Simulation summary

At the LAK on r²SCAN geometries level, an O atom (neighbours Ga at 1.79 Å (which has 3 O), In at 2.08 Å (5 O), In at 2.13 Å (6 O); 3.31 Å from the defect) at an O vacancy holding one H (charge 0; as H on metal; the missing O was bonded to 1 In, 1 Ga and 2 Zn; nearest metals Ga at 2.0 Å, In at 2.1 Å, Zn at 2.1 Å, Ga at 2.9 Å and Zn at 3.3 Å) in amorphous InGaZnO4 (cooled at 3 K/ps) (remark: a learned potential made the glass; this form is never the stable one in HSE06) shows a net s spin on the atom (in its PAW sphere) of 0.004 electrons and a net p spin on the atom (in its PAW sphere) of 0.052 electrons.